First-principles data

formula	symmetry	method	real relative permittivity (n² − k²) at 633 nm	ε2 at 633 nm
RhPd3Sb2	C2/m	r2SCAN meta-GGA	-4.6	30